DFT results

## Li5NbO5 (C2/c)
r2SCAN results
static dielectric constant κ: 10.3

## rock salt lanthanum nitride, p-type transport
r2SCAN with spin–orbit coupling results
remark: The undoped crystal's own electrons and holes change the coefficient by 10 μV/K or more up to 10¹⁹ per cm³ at 300 K, up to 10²⁰ at 600 K and up to 10²⁰ at 900 K, and the second set's often at heavier doping and lower temperature too. Those values, of which some even have their sign reversed, hang on the gap, and on giving electrons and holes the same relaxation time. r2SCAN usually makes a gap too narrow. HSE06 gives these bands a gap of 0.65 eV
Seebeck coefficient at 600 K and a carrier concentration of 1e+18 cm⁻³: -74 μV K⁻¹
Seebeck coefficient at 600 K and a carrier concentration of 1e+19 cm⁻³: -33 μV K⁻¹
Seebeck coefficient at 600 K and a carrier concentration of 1e+20 cm⁻³: 204 μV K⁻¹
Seebeck coefficient at 600 K and a carrier concentration of 1e+21 cm⁻³: 130 μV K⁻¹

## CaNb2O6 (Pbcn)
r2SCAN results
heat capacity per unit mass at room temperature: 0.533 J/(g K)

## SrAl2As2 (R-3m)
r2SCAN+rVV10 results
mean on-site force constant Φii of Sr: 81 N/m
mean on-site force constant Φii of Al: 127 N/m
mean on-site force constant Φii of As: 132 N/m

## YBiO4 (C2/c), at 300 K
r2SCAN results
third-order anharmonic force in classically sampled thermal configurations as a percent of the harmonic force: 15
four-phonon share of heat-carrying phonon scattering in per cent: 6
percentage of κ_lat carried by phonon coherences: 9

## ScPSe4 (P-1)
HSE06 with spin–orbit coupling results
undoped electrical conductivity over relaxation time at 900 K: 0.00024 ×10¹⁸ per Ω m s

## CDy3In (Pm-3m), p-type transport
r2SCAN with spin–orbit coupling results
remark: The undoped crystal's own electrons and holes change the coefficient by 10 μV/K or more up to 10²⁰ per cm³ at 300 K, up to 10²⁰ at 600 K and up to 10²¹ at 900 K, and the second set's often at heavier doping and lower temperature too. Those values, of which some even have their sign reversed, hang on the overlap, and on giving electrons and holes the same relaxation time. r2SCAN can close a real gap. In the DFT code and without spin-orbit coupling, HSE06 gives these bands no gap
Seebeck coefficient at 900 K and a carrier concentration of 1e+18 cm⁻³: -25 μV K⁻¹
Seebeck coefficient at 900 K and a carrier concentration of 1e+19 cm⁻³: -23 μV K⁻¹
Seebeck coefficient at 900 K and a carrier concentration of 1e+20 cm⁻³: -4 μV K⁻¹
Seebeck coefficient at 900 K and a carrier concentration of 1e+21 cm⁻³: 108 μV K⁻¹

## CaCoF6Zn (P-31c)
r2SCAN+U results
phonon cutoff frequency: 494 cm^-1
highest LO phonon frequency at Γ: 494 cm^-1
⟨ωph⟩: 256 cm^-1
θD (from mean phonon frequency): 492 K
max. phononic bandgap width: 0 cm^-1
vibrational zero-point energy: 47.7 meV/atom